Relaxed structures from a DFT study of these cases:
- H2 adsorbed on hydroxylated monoclinic ZrO2(-111), with 4.5 bridging OH per nm², carrying the product of Ru(C6H6)(chd) → Ru(C6H6)* + chd
- the reaction Ru(C6H6)* + H2 → RuH(C6H6·H)* on hydroxylated monoclinic ZrO2(-111), with 4.5 bridging OH per nm², carrying the product of Ru(C6H6)(chd) → Ru(C6H6)* + chd
- the reaction Ru(C6H6)* + H2 → Ru(H2)* + C6H6 (with the co-reactant's H-H bond parted) on hydroxylated monoclinic ZrO2(-111), with 4.5 bridging OH per nm², carrying the product of Ru(C6H6)(chd) → Ru(C6H6)* + chd

They can include metastable forms and reference structures, such as a clean host or a free molecule. Learned potentials proposed many of the starting structures, and made any amorphous part.

A slab (H14O78RuZr36), relaxed in r2SCAN+rVV10 with the first 45 atoms held:
129
Lattice="11.9703 0 0 -4.9808 11.1149 0 0 0 27.5" pbc="T T F"
H 0.136 2.003 6.001
H 6.455 5.707 6.001
H 0.808 9.414 6
H 7.439 2.71 6.131
H 1.79 6.416 6.131
H -3.862 10.115 6.135
O -0.314 2.757 6.399
O 6.005 6.461 6.4
O 0.357 10.167 6.4
O 7.946 3.331 6.665
O 2.297 7.037 6.664
O -3.355 10.739 6.665
O 10.665 0.424 7.316
O 5.014 4.129 7.315
O -0.636 7.834 7.316
O 4.15 0.677 7.63
O 8.146 0.699 7.563
Zr 9.684 2.355 7.648
O -1.501 4.382 7.631
O 2.496 4.404 7.561
Zr 4.033 6.059 7.648
O -3.154 8.109 7.562
O 4.819 8.087 7.63
Zr -1.617 9.764 7.648
Zr 3.741 2.632 8.046
Zr -1.91 6.337 8.046
Zr 4.411 10.042 8.046
Zr 6.226 0.108 8.101
Zr 0.575 3.813 8.1
Zr 6.894 7.518 8.101
O 1.75 2.014 8.175
O 8.07 5.719 8.178
O 2.42 9.424 8.178
Zr 0.501 0.4 8.405
Zr 6.821 4.106 8.405
Zr 1.17 7.811 8.405
O 5.89 2.14 8.743
O 0.24 5.845 8.743
O 6.559 9.55 8.743
O -0.659 2.231 9.026
O 5.661 5.936 9.027
O 0.01 9.641 9.027
O 8.57 3.07 9.241
O 2.919 6.775 9.241
O -2.731 10.48 9.24
O 3.797 3.032 9.97
O -1.855 6.717 9.993
O 4.485 10.447 9.987
O 6.683 0.193 10.309
O 1.026 3.898 10.304
O 7.36 7.608 10.327
O 0.245 0.313 10.543
O 6.565 4.026 10.543
O 0.912 7.728 10.55
Zr 5.558 2.031 10.839
Zr -0.094 5.741 10.846
Zr 6.23 9.444 10.858
O 4.248 0.456 11.009
O -1.405 4.166 11.023
O 4.915 7.884 10.988
Zr -0.271 2.327 11.136
Zr 6.042 6.047 11.179
Zr 0.391 9.751 11.186
Zr 8.615 3.56 11.269
Zr 2.971 7.276 11.252
Zr -2.671 10.963 11.269
O 4.1 5.44 11.44
O -1.564 9.13 11.43
O 9.76 1.738 11.457
Zr 8.427 0.163 11.57
Zr 2.77 3.869 11.558
Zr -2.879 7.565 11.599
O 1.783 1.874 11.877
O 8.104 5.573 11.902
O 2.474 9.308 11.862
O 7.304 1.987 12.074
O 1.655 5.703 12.095
O -3.999 9.412 12.126
O 4.481 2.856 12.392
O -1.123 6.566 12.457
O 5.217 10.314 12.464
O -0.169 2.869 13.165
O 6.12 6.635 13.18
O 0.452 10.182 13.2
O 3.356 7.398 13.379
O -2.303 11.092 13.426
O 8.992 3.635 13.456
O 8.15 0.112 13.695
O 2.451 3.771 13.675
O -3.208 7.448 13.709
Zr 1.609 1.773 14.039
O 6.532 3.904 13.98
Zr 2.194 9.194 14.015
Zr 7.831 5.492 14.051
O 0.232 0.251 14.234
O 0.926 7.572 14.189
Zr 7.741 2.111 14.304
Zr 4.567 3.351 14.316
Zr 2.129 5.829 14.306
Zr -3.573 9.509 14.331
Zr -1.064 6.963 14.396
Zr 5.246 10.757 14.402
O 5.769 1.388 14.602
Zr -1.203 3.577 14.684
O 4.178 5.283 14.777
Zr 4.982 7.319 14.759
O -1.501 8.899 14.845
O 6.479 8.972 14.827
O 0.221 5.207 14.87
Zr -0.683 10.877 14.884
O 9.732 1.697 15.059
O -2.305 5.39 15.118
O 4.008 9.234 15.096
O 3.378 1.854 15.189
O 0.454 2.576 15.749
O 6.668 6.268 15.73
O 1.101 9.823 15.722
O 2.985 6.917 16
O -2.748 10.573 16.008
O 7.357 3.053 16.202
H 0.979 3.173 16.293
H 6.496 5.544 16.345
H 2.523 7.659 16.408
H 1.458 10.462 16.364
H 1.807 0.189 16.469
Ru 5.51 1.617 16.586
H 7.91 2.717 16.915
H 4.524 0.414 17.023
H 6.809 0.925 17.19

A slab (C6H20O78RuZr36), relaxed in r2SCAN+rVV10 with the first 45 atoms held:
141
Lattice="11.9703 0 0 -4.9808 11.1149 0 0 0 27.5" pbc="T T F"
H 0.136 2.003 6.001
H 6.455 5.707 6.001
H 0.808 9.414 6
H 7.439 2.71 6.131
H 1.79 6.416 6.131
H -3.862 10.115 6.135
O -0.314 2.757 6.399
O 6.005 6.461 6.4
O 0.357 10.167 6.4
O 7.946 3.331 6.665
O 2.297 7.037 6.664
O -3.355 10.739 6.665
O 10.665 0.424 7.316
O 5.014 4.129 7.315
O -0.636 7.834 7.316
O 4.15 0.677 7.63
O 8.146 0.699 7.563
Zr 9.684 2.355 7.648
O -1.501 4.382 7.631
O 2.496 4.404 7.561
Zr 4.033 6.059 7.648
O -3.154 8.109 7.562
O 4.819 8.087 7.63
Zr -1.617 9.764 7.648
Zr 3.741 2.632 8.046
Zr -1.91 6.337 8.046
Zr 4.411 10.042 8.046
Zr 6.226 0.108 8.101
Zr 0.575 3.813 8.1
Zr 6.894 7.518 8.101
O 1.75 2.014 8.175
O 8.07 5.719 8.178
O 2.42 9.424 8.178
Zr 0.501 0.4 8.405
Zr 6.821 4.106 8.405
Zr 1.17 7.811 8.405
O 5.89 2.14 8.743
O 0.24 5.845 8.743
O 6.559 9.55 8.743
O -0.659 2.231 9.026
O 5.661 5.936 9.027
O 0.01 9.641 9.027
O 8.57 3.07 9.241
O 2.919 6.775 9.241
O -2.731 10.48 9.24
O 3.803 3.047 9.972
O -1.852 6.725 9.995
O 4.478 10.438 9.989
O 6.682 0.191 10.308
O 1.037 3.908 10.31
O 7.357 7.604 10.326
O 0.239 0.307 10.541
O 6.567 4.03 10.546
O 0.918 7.735 10.546
Zr -0.088 5.742 10.845
Zr 5.548 2.038 10.851
Zr 6.228 9.438 10.86
O 4.236 0.452 10.979
O -1.404 4.176 10.992
O 4.913 7.882 10.999
Zr -0.274 2.336 11.12
Zr 6.052 6.042 11.203
Zr 0.384 9.756 11.16
Zr 8.614 3.581 11.27
Zr 2.974 7.278 11.258
Zr -2.678 10.95 11.251
O 9.762 1.742 11.45
O -1.558 9.126 11.434
O 4.103 5.445 11.459
Zr 8.431 0.172 11.567
Zr 2.787 3.867 11.58
Zr -2.888 7.549 11.612
O 1.781 1.868 11.853
O 8.113 5.589 11.913
O 2.447 9.317 11.891
O 7.314 1.983 12.068
O 1.66 5.721 12.11
O -4.007 9.391 12.128
O 4.461 2.807 12.412
O -1.101 6.581 12.462
O 5.212 10.315 12.47
O -0.164 2.9 13.132
O 6.136 6.66 13.193
O 0.449 10.291 13.188
O 9.039 3.665 13.409
O 3.349 7.429 13.392
O -2.331 11.045 13.384
O 8.148 0.131 13.698
O 2.453 3.781 13.7
O -3.197 7.449 13.739
O 6.505 3.927 13.804
Zr 1.581 1.772 13.982
Zr 2.192 9.241 14.028
Zr 7.819 5.454 14.114
O 0.237 0.241 14.249
Zr 7.747 2.149 14.264
Zr 2.157 5.844 14.308
O 0.943 7.638 14.272
Zr -3.569 9.494 14.334
Zr 4.587 3.331 14.378
Zr -1.048 6.986 14.394
Zr 5.243 10.773 14.406
Zr -1.199 3.595 14.66
O 5.808 1.531 14.759
O 4.189 5.301 14.766
Zr 4.988 7.335 14.759
O -1.466 8.946 14.822
Zr -0.707 10.946 14.768
O 0.248 5.23 14.869
O 6.475 8.978 14.855
O 9.768 1.704 15.027
O 3.318 1.741 15.064
O -2.258 5.425 15.121
O 3.985 9.261 15.119
O 0.478 2.592 15.721
O 6.616 6.263 15.768
O 1.075 10.063 15.751
O 7.793 3.665 15.872
O 3.018 6.906 16.035
O -2.711 10.567 16.029
H 0.991 3.283 16.154
H 1.568 10.776 16.19
H 6.338 5.482 16.27
H 1.786 0.206 16.387
H 2.557 7.656 16.429
H 8.475 3.69 16.551
Ru 6.199 2.45 16.678
H -1.58 4.171 17.325
H -1.432 3.44 17.407
H 3.336 2.689 17.468
H 4.218 0.384 17.583
C 4.344 2.532 17.829
C 4.86 1.208 17.89
C 5.154 3.622 18.244
H 4.776 4.637 18.224
C 6.174 0.934 18.364
H 1.542 11.026 18.449
C 6.99 2.018 18.748
C 6.479 3.344 18.664
H 7.139 4.175 18.889
H 8.006 1.852 19.083

A slab (C6H20O78RuZr36), relaxed in r2SCAN+rVV10 with the first 45 atoms held:
141
Lattice="11.9703 0 0 -4.9808 11.1149 0 0 0 27.5" pbc="T T F"
H 0.136 2.003 6.001
H 6.455 5.707 6.001
H 0.808 9.414 6
H 7.439 2.71 6.131
H 1.79 6.416 6.131
H -3.862 10.115 6.135
O -0.314 2.757 6.399
O 6.005 6.461 6.4
O 0.357 10.167 6.4
O 7.946 3.331 6.665
O 2.297 7.037 6.664
O -3.355 10.739 6.665
O 10.665 0.424 7.316
O 5.014 4.129 7.315
O -0.636 7.834 7.316
O 4.15 0.677 7.63
O 8.146 0.699 7.563
Zr 9.684 2.355 7.648
O -1.501 4.382 7.631
O 2.496 4.404 7.561
Zr 4.033 6.059 7.648
O -3.154 8.109 7.562
O 4.819 8.087 7.63
Zr -1.617 9.764 7.648
Zr 3.741 2.632 8.046
Zr -1.91 6.337 8.046
Zr 4.411 10.042 8.046
Zr 6.226 0.108 8.101
Zr 0.575 3.813 8.1
Zr 6.894 7.518 8.101
O 1.75 2.014 8.175
O 8.07 5.719 8.178
O 2.42 9.424 8.178
Zr 0.501 0.4 8.405
Zr 6.821 4.106 8.405
Zr 1.17 7.811 8.405
O 5.89 2.14 8.743
O 0.24 5.845 8.743
O 6.559 9.55 8.743
O -0.659 2.231 9.026
O 5.661 5.936 9.027
O 0.01 9.641 9.027
O 8.57 3.07 9.241
O 2.919 6.775 9.241
O -2.731 10.48 9.24
O 3.803 3.046 9.973
O -1.851 6.727 9.995
O 4.477 10.439 9.991
O 6.683 0.192 10.309
O 1.038 3.908 10.308
O 7.357 7.605 10.327
O 0.239 0.307 10.541
O 6.567 4.03 10.545
O 0.919 7.736 10.547
Zr -0.088 5.742 10.845
Zr 5.55 2.037 10.851
Zr 6.225 9.44 10.864
O 4.237 0.452 10.978
O -1.405 4.177 10.989
O 4.912 7.882 11
Zr -0.273 2.334 11.115
Zr 6.052 6.042 11.201
Zr 0.385 9.757 11.16
Zr 8.613 3.583 11.267
Zr 2.973 7.278 11.258
Zr -2.677 10.95 11.251
O -1.557 9.126 11.437
O 9.764 1.744 11.452
O 4.103 5.444 11.459
Zr 8.436 0.172 11.572
Zr 2.787 3.867 11.58
Zr -2.887 7.549 11.611
O 1.783 1.867 11.854
O 8.112 5.592 11.91
O 2.447 9.319 11.893
O 7.314 1.983 12.069
O 1.66 5.72 12.109
O -4.006 9.391 12.128
O 4.461 2.807 12.413
O -1.102 6.577 12.465
O 5.211 10.314 12.476
O -0.154 2.91 13.121
O 6.138 6.66 13.192
O 0.449 10.295 13.188
O 9.034 3.675 13.402
O 3.348 7.427 13.391
O -2.331 11.048 13.385
O 8.149 0.134 13.706
O 2.453 3.781 13.701
O -3.195 7.448 13.741
O 6.503 3.929 13.805
Zr 1.578 1.774 13.983
Zr 2.192 9.242 14.029
Zr 7.819 5.456 14.115
O 0.234 0.244 14.239
Zr 7.745 2.155 14.264
Zr 2.157 5.846 14.306
O 0.943 7.641 14.273
Zr -3.571 9.494 14.33
Zr 4.584 3.331 14.378
Zr -1.048 6.986 14.397
Zr 5.242 10.777 14.423
Zr -1.199 3.603 14.638
O 5.805 1.534 14.76
O 4.19 5.3 14.767
Zr 4.988 7.334 14.756
O -1.467 8.949 14.823
O 6.478 8.973 14.849
Zr -0.709 10.946 14.767
O 0.25 5.234 14.861
O 9.766 1.725 15.016
O 3.313 1.743 15.07
O -2.255 5.42 15.129
O 3.985 9.256 15.117
O 0.45 2.603 15.727
O 6.615 6.267 15.769
O 1.075 10.066 15.752
O 7.797 3.68 15.871
O 3.017 6.905 16.035
O -2.724 10.566 16.029
H 0.968 3.293 16.157
H 1.569 10.782 16.185
H 6.338 5.486 16.271
H 1.772 0.203 16.388
H 2.555 7.654 16.428
H 8.48 3.731 16.547
Ru 6.211 2.453 16.677
H 10.746 0.268 16.863
H 5.874 10.642 16.928
H 3.347 2.721 17.475
H 4.208 0.407 17.575
C 4.355 2.552 17.83
C 4.858 1.222 17.885
C 5.178 3.631 18.247
H 4.811 4.65 18.231
C 6.171 0.933 18.353
H 1.529 11.022 18.431
C 6.999 2.007 18.741
C 6.501 3.338 18.665
H 7.169 4.162 18.893
H 8.014 1.829 19.075

A slab (C6H20O78RuZr36), relaxed in r2SCAN+rVV10 with the first 45 atoms held:
141
Lattice="11.9703 0 0 -4.9808 11.1149 0 0 0 27.5" pbc="T T F"
H 0.136 2.003 6.001
H 6.455 5.707 6.001
H 0.808 9.414 6
H 7.439 2.71 6.131
H 1.79 6.416 6.131
H -3.862 10.115 6.135
O -0.314 2.757 6.399
O 6.005 6.461 6.4
O 0.357 10.167 6.4
O 7.946 3.331 6.665
O 2.297 7.037 6.664
O -3.355 10.739 6.665
O 10.665 0.424 7.316
O 5.014 4.129 7.315
O -0.636 7.834 7.316
O 4.15 0.677 7.63
O 8.146 0.699 7.563
Zr 9.684 2.355 7.648
O -1.501 4.382 7.631
O 2.496 4.404 7.561
Zr 4.033 6.059 7.648
O -3.154 8.109 7.562
O 4.819 8.087 7.63
Zr -1.617 9.764 7.648
Zr 3.741 2.632 8.046
Zr -1.91 6.337 8.046
Zr 4.411 10.042 8.046
Zr 6.226 0.108 8.101
Zr 0.575 3.813 8.1
Zr 6.894 7.518 8.101
O 1.75 2.014 8.175
O 8.07 5.719 8.178
O 2.42 9.424 8.178
Zr 0.501 0.4 8.405
Zr 6.821 4.106 8.405
Zr 1.17 7.811 8.405
O 5.89 2.14 8.743
O 0.24 5.845 8.743
O 6.559 9.55 8.743
O -0.659 2.231 9.026
O 5.661 5.936 9.027
O 0.01 9.641 9.027
O 8.57 3.07 9.241
O 2.919 6.775 9.241
O -2.731 10.48 9.24
O 3.803 3.046 9.973
O -1.851 6.727 9.995
O 4.478 10.439 9.991
O 6.683 0.192 10.31
O 1.038 3.908 10.308
O 7.357 7.605 10.327
O 0.239 0.307 10.541
O 6.567 4.03 10.545
O 0.919 7.736 10.547
Zr -0.088 5.742 10.845
Zr 5.549 2.037 10.851
Zr 6.225 9.44 10.864
O 4.237 0.452 10.978
O -1.405 4.177 10.988
O 4.912 7.882 11
Zr -0.273 2.334 11.116
Zr 6.052 6.042 11.201
Zr 0.385 9.757 11.161
Zr 8.613 3.583 11.267
Zr 2.973 7.278 11.258
Zr -2.677 10.95 11.251
O -1.557 9.126 11.437
O 9.763 1.744 11.452
O 4.103 5.444 11.459
Zr 8.435 0.172 11.573
Zr 2.787 3.866 11.58
Zr -2.887 7.549 11.611
O 1.783 1.867 11.854
O 8.112 5.591 11.91
O 2.447 9.318 11.894
O 7.314 1.984 12.069
O 1.66 5.72 12.109
O -4.006 9.391 12.128
O 4.461 2.807 12.413
O -1.102 6.577 12.465
O 5.212 10.314 12.476
O -0.154 2.91 13.121
O 6.138 6.659 13.193
O 0.449 10.295 13.189
O 9.034 3.675 13.402
O 3.348 7.427 13.391
O -2.331 11.048 13.385
O 8.149 0.134 13.706
O 2.453 3.781 13.702
O -3.195 7.447 13.741
O 6.503 3.929 13.805
Zr 1.578 1.774 13.983
Zr 2.192 9.242 14.029
Zr 7.818 5.456 14.115
O 0.234 0.244 14.239
Zr 7.744 2.155 14.264
Zr 2.157 5.846 14.307
O 0.942 7.641 14.272
Zr -3.571 9.494 14.33
Zr 4.584 3.331 14.378
Zr -1.048 6.986 14.397
Zr 5.242 10.777 14.423
Zr -1.199 3.603 14.638
O 5.806 1.534 14.761
O 4.19 5.3 14.767
Zr 4.988 7.334 14.756
O -1.467 8.949 14.823
O 6.477 8.973 14.849
Zr -0.709 10.946 14.767
O 0.249 5.234 14.861
O 9.766 1.725 15.016
O 3.313 1.742 15.07
O -2.256 5.42 15.13
O 3.985 9.256 15.117
O 0.45 2.603 15.727
O 6.615 6.267 15.769
O 1.074 10.065 15.752
O 7.796 3.679 15.871
O 3.016 6.905 16.035
O -2.724 10.566 16.029
H 0.968 3.292 16.157
H 1.568 10.78 16.187
H 6.338 5.486 16.271
H 1.771 0.203 16.388
H 2.554 7.654 16.428
H 8.479 3.731 16.547
Ru 6.208 2.455 16.677
H 10.747 0.268 16.864
H 5.875 10.642 16.929
H 3.346 2.732 17.473
H 4.199 0.414 17.571
C 4.354 2.559 17.829
C 4.851 1.227 17.882
C 5.18 3.634 18.247
H 4.818 4.655 18.231
C 6.163 0.933 18.352
H 1.517 11.02 18.43
C 6.994 2.003 18.745
C 6.502 3.336 18.666
H 7.173 4.157 18.896
H 8.007 1.82 19.082

A slab (C6H18O78RuZr36), relaxed in r2SCAN+rVV10 with the first 45 atoms held:
139
Lattice="11.9703 0 0 -4.9808 11.1149 0 0 0 27.5" pbc="T T F"
H 0.136 2.003 6.001
H 6.455 5.707 6.001
H 0.808 9.414 6
H 7.439 2.71 6.131
H 1.79 6.416 6.131
H -3.862 10.115 6.135
O -0.314 2.757 6.399
O 6.005 6.461 6.4
O 0.357 10.167 6.4
O 7.946 3.331 6.665
O 2.297 7.037 6.664
O -3.355 10.739 6.665
O 10.665 0.424 7.316
O 5.014 4.129 7.315
O -0.636 7.834 7.316
O 4.15 0.677 7.63
O 8.146 0.699 7.563
Zr 9.684 2.355 7.648
O -1.501 4.382 7.631
O 2.496 4.404 7.561
Zr 4.033 6.059 7.648
O -3.154 8.109 7.562
O 4.819 8.087 7.63
Zr -1.617 9.764 7.648
Zr 3.741 2.632 8.046
Zr -1.91 6.337 8.046
Zr 4.411 10.042 8.046
Zr 6.226 0.108 8.101
Zr 0.575 3.813 8.1
Zr 6.894 7.518 8.101
O 1.75 2.014 8.175
O 8.07 5.719 8.178
O 2.42 9.424 8.178
Zr 0.501 0.4 8.405
Zr 6.821 4.106 8.405
Zr 1.17 7.811 8.405
O 5.89 2.14 8.743
O 0.24 5.845 8.743
O 6.559 9.55 8.743
O -0.659 2.231 9.026
O 5.661 5.936 9.027
O 0.01 9.641 9.027
O 8.57 3.07 9.241
O 2.919 6.775 9.241
O -2.731 10.48 9.24
O 3.802 3.048 9.973
O -1.851 6.727 9.995
O 4.477 10.435 9.99
O 6.682 0.192 10.307
O 1.04 3.909 10.312
O 7.357 7.605 10.327
O 0.239 0.306 10.54
O 6.566 4.029 10.546
O 0.919 7.736 10.546
Zr -0.087 5.741 10.843
Zr 5.546 2.039 10.854
Zr 6.228 9.437 10.861
O 4.234 0.451 10.974
O -1.403 4.178 10.99
O 4.912 7.882 11.002
Zr -0.273 2.335 11.116
Zr 6.052 6.04 11.203
Zr 0.383 9.759 11.158
Zr 8.613 3.582 11.269
Zr 2.973 7.279 11.257
Zr -2.679 10.949 11.251
O 9.763 1.741 11.447
O -1.556 9.127 11.441
O 4.102 5.446 11.461
Zr 8.432 0.173 11.566
Zr 2.79 3.864 11.586
Zr -2.889 7.548 11.612
O 1.78 1.864 11.857
O 8.115 5.591 11.909
O 2.443 9.319 11.893
O 7.315 1.98 12.068
O 1.66 5.726 12.116
O -4.007 9.391 12.131
O 4.455 2.796 12.415
O -1.096 6.584 12.461
O 5.214 10.316 12.473
O -0.163 2.898 13.126
O 6.14 6.662 13.19
O 0.462 10.314 13.185
O 9.038 3.666 13.4
O 3.332 7.443 13.395
O -2.33 11.043 13.388
O 8.147 0.129 13.697
O 2.442 3.782 13.703
O -3.194 7.445 13.741
O 6.503 3.921 13.781
Zr 1.576 1.777 13.987
Zr 2.197 9.255 14.03
Zr 7.811 5.448 14.117
O 0.236 0.243 14.257
Zr 7.74 2.149 14.262
Zr 2.158 5.848 14.305
O 0.947 7.639 14.332
Zr -3.565 9.492 14.341
Zr 4.589 3.337 14.391
Zr -1.055 6.973 14.392
Zr 5.243 10.776 14.41
Zr -1.203 3.592 14.644
O 4.188 5.307 14.732
O 5.822 1.508 14.776
Zr 4.992 7.339 14.756
O -1.465 8.936 14.842
Zr -0.706 10.971 14.756
O 0.245 5.227 14.856
O 6.478 8.979 14.857
O 9.756 1.709 15.023
O 3.313 1.753 15.067
O -2.258 5.415 15.13
O 3.987 9.26 15.117
O 0.452 2.603 15.727
O 7.787 3.705 15.843
O 6.605 6.262 15.766
O 0.989 9.993 15.772
O 3.072 6.897 16.047
O -2.707 10.572 16.03
H 0.971 3.291 16.158
H 0.627 9.185 16.154
H 6.315 5.482 16.266
H 1.788 0.207 16.393
H 8.451 3.785 16.536
H 2.665 7.667 16.459
Ru 6.166 2.528 16.659
H 4.129 0.532 17.512
H 3.362 2.885 17.588
C 4.821 1.298 17.853
C 4.376 2.646 17.885
H 1.467 11.008 18.186
C 6.139 0.928 18.254
C 5.281 3.661 18.303
H 4.98 4.7 18.333
C 7.022 1.918 18.715
C 6.599 3.275 18.679
H 7.311 4.056 18.923
H 8.029 1.666 19.022

A slab (C6H18O78RuZr36), relaxed in r2SCAN+rVV10 with the first 45 atoms held:
139
Lattice="11.9703 0 0 -4.9808 11.1149 0 0 0 27.5" pbc="T T F"
H 0.136 2.003 6.001
H 6.455 5.707 6.001
H 0.808 9.414 6
H 7.439 2.71 6.131
H 1.79 6.416 6.131
H -3.862 10.115 6.135
O -0.314 2.757 6.399
O 6.005 6.461 6.4
O 0.357 10.167 6.4
O 7.946 3.331 6.665
O 2.297 7.037 6.664
O -3.355 10.739 6.665
O 10.665 0.424 7.316
O 5.014 4.129 7.315
O -0.636 7.834 7.316
O 4.15 0.677 7.63
O 8.146 0.699 7.563
Zr 9.684 2.355 7.648
O -1.501 4.382 7.631
O 2.496 4.404 7.561
Zr 4.033 6.059 7.648
O -3.154 8.109 7.562
O 4.819 8.087 7.63
Zr -1.617 9.764 7.648
Zr 3.741 2.632 8.046
Zr -1.91 6.337 8.046
Zr 4.411 10.042 8.046
Zr 6.226 0.108 8.101
Zr 0.575 3.813 8.1
Zr 6.894 7.518 8.101
O 1.75 2.014 8.175
O 8.07 5.719 8.178
O 2.42 9.424 8.178
Zr 0.501 0.4 8.405
Zr 6.821 4.106 8.405
Zr 1.17 7.811 8.405
O 5.89 2.14 8.743
O 0.24 5.845 8.743
O 6.559 9.55 8.743
O -0.659 2.231 9.026
O 5.661 5.936 9.027
O 0.01 9.641 9.027
O 8.57 3.07 9.241
O 2.919 6.775 9.241
O -2.731 10.48 9.24
O 3.802 3.047 9.973
O -1.852 6.726 9.996
O 4.478 10.438 9.99
O 6.682 0.192 10.308
O 1.038 3.908 10.309
O 7.358 7.604 10.327
O 0.239 0.306 10.541
O 6.567 4.03 10.545
O 0.918 7.735 10.546
Zr -0.089 5.742 10.845
Zr 5.548 2.038 10.851
Zr 6.228 9.438 10.861
O 4.236 0.452 10.979
O -1.405 4.177 10.991
O 4.913 7.882 11
Zr -0.273 2.335 11.116
Zr 6.052 6.042 11.204
Zr 0.384 9.756 11.16
Zr 8.613 3.582 11.269
Zr 2.974 7.278 11.258
Zr -2.678 10.95 11.252
O 9.763 1.742 11.449
O -1.558 9.126 11.436
O 4.103 5.445 11.459
Zr 8.431 0.173 11.567
Zr 2.787 3.867 11.581
Zr -2.888 7.548 11.614
O 1.782 1.867 11.855
O 8.112 5.59 11.913
O 2.447 9.318 11.891
O 7.313 1.984 12.067
O 1.661 5.721 12.109
O -4.007 9.39 12.13
O 4.461 2.808 12.413
O -1.102 6.578 12.465
O 5.213 10.316 12.471
O -0.158 2.903 13.124
O 6.137 6.661 13.194
O 0.448 10.292 13.187
O 9.035 3.667 13.405
O 3.35 7.43 13.391
O -2.333 11.047 13.386
O 8.147 0.133 13.698
O 2.453 3.782 13.701
O -3.196 7.446 13.744
O 6.505 3.928 13.807
Zr 1.579 1.775 13.985
Zr 2.191 9.242 14.028
Zr 7.819 5.454 14.118
O 0.237 0.244 14.256
Zr 7.746 2.151 14.266
Zr 2.158 5.847 14.306
O 0.943 7.64 14.271
Zr -3.568 9.494 14.336
Zr 4.586 3.332 14.379
Zr -1.047 6.983 14.398
Zr 5.243 10.775 14.407
Zr -1.199 3.595 14.644
O 5.805 1.532 14.76
O 4.189 5.301 14.767
Zr 4.988 7.336 14.759
O -1.465 8.946 14.82
Zr -0.708 10.946 14.768
O 0.25 5.232 14.86
O 6.475 8.98 14.853
O 9.768 1.71 15.021
O 3.315 1.743 15.068
O -2.255 5.415 15.129
O 3.985 9.263 15.118
O 0.458 2.609 15.727
O 6.616 6.265 15.769
O 1.075 10.064 15.75
O 7.798 3.673 15.874
O 3.019 6.908 16.034
O -2.708 10.565 16.03
H 0.974 3.303 16.151
H 1.569 10.775 16.19
H 6.335 5.486 16.272
H 1.79 0.202 16.394
H 2.558 7.658 16.429
H 8.476 3.723 16.555
Ru 6.205 2.452 16.677
H 3.341 2.67 17.474
H 4.242 0.372 17.583
C 4.352 2.521 17.832
C 4.877 1.2 17.889
C 5.153 3.617 18.247
H 4.766 4.628 18.23
C 6.194 0.935 18.363
H 1.571 11.031 18.45
C 7.002 2.026 18.744
C 6.481 3.349 18.663
H 7.135 4.184 18.888
H 8.021 1.868 19.076
